Formula, Case, Functional, Remark, Result
gaseous GeMe3(NEtMe)⁺, "doublet, cation of: (ethylmethylamino)trimethylgermane", ωB97X-D3(BJ), -, ZPE 6.033 eV
gaseous GeH2(CF3), name: dihydrido(trifluoromethyl)germanium, ωB97X-D3(BJ), -, ZPE 0.772 eV; harmonic frequency of the softest vibrational mode 111 1/cm; max. harmonic vib. freq. 2184 1/cm
gaseous NbF3, name: niobium trifluoride, ωB97X-D3(BJ), a ground state's spin is unsure, ZPE 0.143 eV
gaseous TeCl4, name: tellurium tetrachloride, ωB97X-D3(BJ), -, ZPE 0.136 eV; harmonic frequency of the softest vibrational mode 84 1/cm; max. harmonic vib. freq. 416 1/cm
gaseous Zr(SH)4⁻, "doublet, anion of: tetrakis(sulfanyl)zirconium", ωB97X-D3(BJ), -, ZPE 0.952 eV
gaseous Hf(SiCl3)Cl3⁻, "doublet, anion of: trichloro(trichlorosilyl)hafnium", ωB97X-D3(BJ), -, ZPE 0.235 eV; harmonic frequency of the softest vibrational mode 18 1/cm; max. harmonic vib. freq. 521 1/cm
gaseous VO(OiPr)⁺, "doublet, cation of: isopropoxooxovanadium", ωB97X-D3(BJ), -, ZPE 2.775 eV
gaseous W(CO)2, name: dicarbonyltungsten, ωB97X-D3(BJ), -, ZPE 0.438 eV; harmonic frequency of the softest vibrational mode 110 1/cm; max. harmonic vib. freq. 2049 1/cm
gaseous Ta(SH)3⁻, "doublet, rearranged, anion of: tris(sulfanyl)tantalum", ωB97X-D3(BJ), -, ZPE 0.696 eV; harmonic frequency of the softest vibrational mode 85 1/cm; max. harmonic vib. freq. 2719 1/cm
gaseous ZrCl4(SMe2), name: tetrachloro(dimethyl sulfide)zirconium, ωB97X-D3(BJ), -, ZPE 2.277 eV
gaseous CHI3⁻, "doublet, anion of: triiodomethane", ωB97X-D3(BJ), -, ZPE 0.406 eV; harmonic frequency of the softest vibrational mode 36 1/cm; max. harmonic vib. freq. 3180 1/cm
gaseous Ir(CNMe)⁺, "triplet, cation of: (methyl isocyanide)iridium", ωB97X-D3(BJ), -, ZPE 1.309 eV; harmonic frequency of the softest vibrational mode 156 1/cm; max. harmonic vib. freq. 3195 1/cm
gaseous Mo(NtBu)2Cl2⁺, "doublet, cation of: bis(tert-butylimido)dichloromolybdenum", ωB97X-D3(BJ), -, ZPE 6.975 eV
gaseous AlCl3(CO)⁺, "doublet, cation of: carbonyltrichloroaluminium", ωB97X-D3(BJ), -, ZPE 0.339 eV; harmonic frequency of the softest vibrational mode 68 1/cm; max. harmonic vib. freq. 2383 1/cm
gaseous Co(EtCp)2⁻, "triplet, anion of: bis(ethylcyclopentadienyl)cobalt", ωB97X-D3(BJ), -, ZPE 7.561 eV
gaseous Sn(NCO)4⁺, "doublet, cation of: tetrakis(isocyanato)tin", ωB97X-D3(BJ), -, ZPE 1.402 eV
gaseous PbMe2⁺, "doublet, cation of: dimethyllead", ωB97X-D3(BJ), -, ZPE 1.913 eV
gaseous IrMe2⁻, "singlet, anion of: dimethyliridium", ωB97X-D3(BJ), a ground state's spin is unsure, ZPE 1.878 eV
gaseous SiFCl3⁻, "doublet, anion of: trichlorofluorosilane", ωB97X-D3(BJ), -, ZPE 0.181 eV; harmonic frequency of the softest vibrational mode 98 1/cm; max. harmonic vib. freq. 822 1/cm
gaseous GeI3⁺, "singlet, cation of: triiodogermyl radical", ωB97X-D3(BJ), -, ZPE 0.070 eV
gaseous Ir(acac)(CO)⁺, "doublet, cation of: (acetylacetonato)(carbonyl)iridium", ωB97X-D3(BJ), -, ZPE 3.346 eV
gaseous Zr(OtBu)4, name: tetrakis(tert-butoxo)zirconium, ωB97X-D3(BJ), -, ZPE 13.703 eV
gaseous Fe(dmbd)⁺, "quartet, cation of: (2,3-dimethylbutadiene)iron", ωB97X-D3(BJ), -, ZPE 3.894 eV
gaseous W(CO)(NH3), name: ammine(carbonyl)tungsten, ωB97X-D3(BJ), -, ZPE 1.229 eV; harmonic frequency of the softest vibrational mode 63 1/cm; max. harmonic vib. freq. 3558 1/cm